- triclinic InZn3AgS5 [P1], tellurium replacing sulfur (site 5 of 10), on 1 of 20 sublattice sites: HSE12s calculated largest gap near EF 2.427 eV, calculated E_LUMO − E_HOMO 2.427 eV
- TiSi4C5 [I-4], neutral Si-on-C antisite (next to 3 Si and 1 Ti), 40-atom cell: DD-RSH-CAM calculated largest gap near EF 1.881 eV, calculated E_LUMO − E_HOMO 1.881 eV
- tetragonal Na2KAsS4 [I-42m], neutral vacancy on the arsenic sublattice, simulation box of 32 atoms: AM05 calculated largest gap near EF 0.946 eV, calculated E_LUMO − E_HOMO 0.000 eV
- InAlI4 [P21/m], neutral I interstitial, 24-atom cell: HSE12s (remark: doubtful: a hybrid seldom loses a moment, so this one has probably kept a false state from its start) calculated largest gap near EF 2.241 eV, calculated E_LUMO − E_HOMO 0.000 eV, net spin magnetic moment per cell 0.000 μB, largest on-site spin moment 0.000 μB
- InGa5P4As2 [Cm], neutral Ga vacancy (site 3 of 5), 36-atom cell: hybrid DFT (HSE06) (remark: doubtful: the moment doesn't fit the electron count, so bands are partly filled on this k-mesh) calculated largest gap near EF 1.106 eV, calculated E_LUMO − E_HOMO 0.000 eV, net spin magnetic moment per cell 1.5 μB, largest on-site spin moment 0.360 μB
- rhombohedral Sn2Zn3CdO8 [R-3m], neutral vacancy on the tin sublattice, simulation box of 28 atoms: HSE03 (remark: doubtful) calculated largest gap near EF 0.637 eV
- orthorhombic Tl2CaO4 [Cmcm], indium replacing thallium, on 1 of 12 sublattice sites: hybrid DFT (HSE06) calculated largest gap near EF 1.205 eV, calculated E_LUMO − E_HOMO 1.205 eV
- tetragonal Ag2SbAlTe4 [I-4], zinc replacing silver (site 2 of 2), on 1 of 10 sublattice sites: SCAN+rVV10 (remark: doubtful: the moment doesn't fit the electron count, so bands are partly filled on this k-mesh) calculated largest gap near EF 0.647 eV, calculated E_LUMO − E_HOMO 0.000 eV
- tetragonal magnesium boron nitride [P4/mmm], lead replacing boron, on 1 of 8 sublattice sites: DFT (LDA) calculated largest gap near EF 0.904 eV, calculated E_LUMO − E_HOMO 0.000 eV
- triclinic Al2Ga4As5Sb [P1], sulfur replacing arsenic (site 2 of 5), on 1 of 10 sublattice sites: hybrid DFT (HSE06) calculated largest gap near EF 0.934 eV, calculated E_LUMO − E_HOMO 0.000 eV
- wolframite-type indium tantalate, germanium replacing indium, on 1 of 4 sublattice sites: DFT (r2SCAN) calculated largest gap near EF 2.334 eV, calculated E_LUMO − E_HOMO 0.321 eV
- monoclinic Zn8S5Te3 [Cm], neutral vacancy on the tellurium sublattice (site 2 of 3), simulation box of 32 atoms: DFT (r2SCAN) calculated largest gap near EF 1.326 eV, calculated E_LUMO − E_HOMO 1.326 eV
- cubic Y2O3 [Ia-3], Lu substituting for Y (site 2 of 2), 1 in 16: HSEsol calculated largest gap near EF 5.616 eV, calculated E_LUMO − E_HOMO 5.616 eV; vs experiment: undoped Y2O3 (cubic, Ia-3): band gap 5.6 eV
- trigonal ZnMg2O3 [P-3m1], neutral vacancy on the oxygen sublattice (next to 6 Mg), simulation box of 24 atoms: mBJ calculated largest gap near EF 2.835 eV, calculated E_LUMO − E_HOMO 2.835 eV
- trigonal InSiTe3 [P-31m], thallium replacing silicon, x_Tl = 16.7%: r2SCAN+D3(BJ) calculated largest gap near EF 0.463 eV, calculated E_LUMO − E_HOMO 0.000 eV
- rhombohedral CuAgF6 [R-3]: hybrid DFT (HSE06) calculated largest gap near EF 2.459 eV, calculated E_LUMO − E_HOMO 2.459 eV, largest on-site spin moment 1.254 μB